We ran rev-vdW-DF2 on the band of the in-plane vibration of H bonded to three Rh (the lower in wavenumber of 2 such; one mode per cell) at the reacting site before the step Cl* + H* → HCl (earlier: HCl dissociates at a bond to H) on bare Rh(111) (1.0 nm² cell) (remark: such values missed their lab check in r2SCAN+rVV10) and found that its harmonic normal-mode frequency is 717 cm⁻¹.
When V migration by the vacancy mechanism in Nb4N3 (space group I4/mmm) (on Nb's site, paired with a vacancy of Nb, rich limits set by the pure elements or spontaneous vacancies, ignoring other compounds) is calculated with RPBE on r²SCAN geometries (remark: the same calculation in r2SCAN missed its lab check; diffusion in real samples may be far faster), the activation energy for diffusion including vacancy formation in the niobium-rich limit is 4.42 eV and the activation energy for diffusion including vacancy formation in the nitrogen-rich limit is 3.05 eV.